## underdense amorphous InGaZnO4 of density 5.24 g/cm³, In atom (bonded to 5 O; 2.66 Å from the defect) at interstitial H (charge +1; as a hydroxyl; nearest metals Ga at 2.5 Å, Ga at 2.6 Å, Zn at 2.6 Å, In at 2.7 Å and Ga at 2.9 Å)
LAK on r2SCAN geometries results
remark: such values missed their lab check, which had only other elements; a learned potential made the glass; the sign means little, as η is near 1
¹¹⁵In nuclear quadrupole coupling constant (C_Q): 245 MHz

## amorphous In-Ga-Zn oxide (In:Ga:Zn = 2:1:1), In atom (bonded to 6 O; 3.97 Å from the defect) at interstitial H (charge +1; as a hydroxyl; nearest metals In at 2.6 Å, Ga at 2.6 Å, In at 2.6 Å, Ga at 2.6 Å and In at 2.9 Å)
HSE06 on r2SCAN geometries results
remark: such values missed their lab check, which had only other elements; a learned potential made the glass; includes a lasting rearrangement of the glass
¹¹⁵In nuclear quadrupole coupling constant (C_Q): -219 MHz

## amorphous In2O3, In atom (bonded to 5 O at 2.05 to 2.21 Å), defect-free, quenched sample 1
r2SCAN with semicore states results
remark: such values missed their lab check, which had only other elements; a learned potential made the glass; the sign means little, as η is near 1
¹¹⁵In nuclear quadrupole coupling constant (C_Q): 189 MHz

## In-Ga-Zn oxide (amorphous, 4:2:3 metal atomic ratio), In atom (bonded to 5 O and 1 H; to 5 O without the defect; 2.14 Å from the defect) at interstitial H (charge -1; as H on metal; nearest metals In at 1.8 Å, In at 2.1 Å, Zn at 2.5 Å, Ga at 2.5 Å and Zn at 3.2 Å)
LAK on r2SCAN geometries results
remark: such values missed their lab check, which had only other elements; a learned potential made the glass; usually not the lowest form at this charge; the sign means little, as η is near 1
¹¹⁵In nuclear quadrupole coupling constant (C_Q): -260 MHz

## In-Ga-Zn oxide (amorphous, 10:1:1 metal atomic ratio), In atom (bonded to 5 O; 3.61 Å from the defect) at an O vacancy (charge 0; the missing O was bonded to 3 In; nearest metals In at 1.3 Å, In at 1.9 Å, In at 2.5 Å, In at 3.6 Å and In at 3.6 Å)
LAK on r2SCAN geometries results
remark: such values missed their lab check, which had only other elements; a learned potential made the glass; includes a lasting rearrangement of the glass
¹¹⁵In nuclear quadrupole coupling constant (C_Q): -240 MHz

## amorphous InGaO_x (In/Ga = 3/1), In atom (bonded to 5 O and 1 H; to 6 O without the defect; 2.01 Å from the defect) at an O vacancy holding one H (charge +1; as H on metal; the missing O was bonded to 1 In and 2 Ga; nearest metals Ga at 1.7 Å, In at 2.2 Å, Ga at 2.4 Å, Ga at 2.7 Å and Ga at 3.5 Å)
DFT (r2SCAN) results
remark: such values missed their lab check, which had only other elements; a learned potential made the glass
¹¹⁵In nuclear quadrupole coupling constant (C_Q): 136 MHz
EFG asymmetry parameter η: 0.52

## In-Ga-Zn oxide (amorphous, 2:2:1 metal atomic ratio), In atom (bonded to 6 O at 2.11 to 2.35 Å), melt-quench model no. 3, without defects
r2SCAN with semicore states results
remark: such values missed their lab check, which had only other elements; a learned potential made the glass
¹¹⁵In nuclear quadrupole coupling constant (C_Q): 191 MHz